adsorbate-free NiAl(110), ordered monolayer of the thiol C6H6S (R-SH → RS* + ½ H2, R = phenyl), molecules packed at 4.33 per nm², 2 to a cell by optB88-vdW on rev-vdW-DF2 geometries (remark: this kind of calculation missed its lab check; such changes were mostly too negative; noisy by about 0.05 eV) => change in work function after coating (Δφ) -1.52 eV
adsorbate-free RuAl(110), ordered monolayer of the thiol C8H18S (R-SH → RS* + ½ H2, R = octyl), molecules packed at 3.99 per nm², 1 to a cell by r²SCAN+rVV10 on rev-vdW-DF2 geometries (remark: this kind of calculation missed its lab check; r2SCAN+rVV10's magnetism here may be an artefact; such changes were mostly too negative) => change in work function after coating (Δφ) -1.26 eV
adsorbate-free GaN(101̄0), ordered monolayer of the sulfonic acid C10H5F17O3S (R-SO3H → RSO3* + H*, R = 1H,1H,2H,2H-perfluorodecyl, H* on a surface anion), molecules packed at 2.03 per nm², 1 to a cell by r²SCAN+rVV10 on rev-vdW-DF2 geometries (remark: this kind of calculation missed its lab check; such changes were mostly too negative) => surface-dipole contribution to the work function change on coating (vacuum-level step, no band bending) 0.51 eV
adsorbate-free MgO(100), ordered monolayer of the alcohol C10H5F17O (R-OH → RO* + H*, R = 1H,1H,2H,2H-perfluorodecyl, H* on a surface anion), molecules packed at 3.79 per nm², 2 to a cell by optB88-vdW on rev-vdW-DF2 geometries (remark: this kind of calculation missed its lab check; such changes were mostly too negative; protons moved, so the layer isn't quite the equation's product) => surface-dipole contribution to the work function change on coating (vacuum-level step, no band bending) 1.21 eV
clean Cu(100), ordered monolayer of the phosphonic acid C6H2F5O3P (R-PO(OH)2 → RPO3H* + ½ H2, R = pentafluorophenyl), molecules packed at 3.16 per nm², 2 to a cell by BEEF-vdW on rev-vdW-DF2 geometries (remark: this kind of calculation missed its lab check; such changes were mostly too negative) => change in work function after coating (Δφ) 0.13 eV
adsorbate-free AlN(101̄0), ordered monolayer of the carboxylic acid C12H25NO2 (R-COOH → RCOO* + H*, R = 11-aminoundecyl, H* on a surface anion), molecules packed at 2.59 per nm², 2 to a cell by r²SCAN+rVV10 on rev-vdW-DF2 geometries (remark: this kind of calculation missed its lab check; such changes were mostly too negative) => surface-dipole contribution to the work function change on coating (vacuum-level step, no band bending) -1.43 eV
bare rutile SnO2(110), ordered monolayer of the thiol C11H24OS (R-SH → RS* + H*, R = 11-hydroxyundecyl, H* on a surface anion), 2.33 molecules per nm², 1 per cell by r²SCAN+rVV10 on rev-vdW-DF2 geometries (remark: this kind of calculation missed its lab check; sensitive to the slab's thickness; such changes were mostly too negative) => surface-dipole contribution to the work function change on coating (vacuum-level step, no band bending) -0.28 eV
clean Mo(110), ordered monolayer of the sulfonic acid C6H6O3S (R-SO3H → RSO3* + ½ H2, R = phenyl), molecules packed at 4.77 per nm², 2 to a cell by r²SCAN+rVV10 on rev-vdW-DF2 geometries (remark: this kind of calculation missed its lab check; such changes were mostly too negative) => change in work function after coating (Δφ) -3.02 eV
bare WC(0001), ending in W, ordered monolayer of the amine C10H6F17N (R-NH2 → RNH2*, R = 1H,1H,2H,2H-perfluorodecyl), 2.28 molecules per nm², 1 per cell by rev-vdW-DF2 (remark: this kind of calculation missed its lab check; such changes were mostly too negative) => change in work function after coating (Δφ) -0.94 eV
clean (001) surface of monoclinic WO₃, ordered monolayer of the thiol C11H25NS (R-SH → RS* + H*, R = 11-aminoundecyl, H* on a surface anion), molecules packed at 1.84 per nm², 1 to a cell by r²SCAN+rVV10 on rev-vdW-DF2 geometries (remark: this kind of calculation missed its lab check; such changes were mostly too negative; protons moved, so the layer isn't quite the equation's product) => surface-dipole contribution to the work function change on coating (vacuum-level step, no band bending) -1.63 eV
clean Al(111), ordered monolayer of the thiol C6HF5S (R-SH → RS* + ½ H2, R = pentafluorophenyl), molecules packed at 4.15 per nm², 2 to a cell by rev-vdW-DF2 (remark: this kind of calculation missed its lab check; such changes were mostly too negative; a thicker slab binds a little more weakly) => change in work function after coating (Δφ) 1.08 eV
Ge(100)-(2×1), with one H on each dimer atom, ordered monolayer of the alkene C9H10 (Ge-H* + R-CH=CH2 → Ge-CH2CH2R*, R = benzyl), 3.13 molecules per nm², 2 per cell by BEEF-vdW on rev-vdW-DF2 geometries (remark: this kind of calculation missed its lab check; such changes were mostly too negative) => surface-dipole contribution to the work function change on coating (vacuum-level step, no band bending) -0.67 eV
bare tetragonal SrTiO3(001), TiO2-ended, ordered monolayer of the alcohol C8H18O (R-OH → RO* + H*, R = octyl, H* on a surface anion), molecules packed at 3.3 per nm², 1 to a cell by rev-vdW-DF2 (remark: this kind of calculation missed its lab check; such changes were mostly too negative) => surface-dipole contribution to the work function change on coating (vacuum-level step, no band bending) -0.68 eV
clean Au(111), ordered monolayer of the amine C6H7N (R-NH2 → RNH2*, R = phenyl), molecules packed at 3.43 per nm², 1 to a cell by rev-vdW-DF2 (remark: this kind of calculation missed its lab check; such changes were mostly too negative; without the herringbone reconstruction) => change in work function after coating (Δφ) -1.53 eV
clean Ti(0001), ordered monolayer of the phosphonic acid C18H39O3P (R-PO(OH)2 → RPO3H* + ½ H2, R = octadecyl), molecules packed at 3.85 per nm², 2 to a cell by rev-vdW-DF2 (remark: this kind of calculation missed its lab check; r2SCAN+rVV10's magnetism here may be an artefact; such changes were mostly too negative; a packing that reacted further is lower, so the layer may not last; without spin, though the layer may be magnetic) => change in work function after coating (Δφ) -2.23 eV
adsorbate-free TiN(100), ordered monolayer of the carboxylic acid C12H22O2 (R-COOH → RCOO* + ½ H2, R = undec-10-enyl), molecules packed at 3.2 per nm², 2 to a cell by r²SCAN+rVV10 on rev-vdW-DF2 geometries (remark: this kind of calculation missed its lab check; such changes were mostly too negative) => change in work function after coating (Δφ) 0.39 eV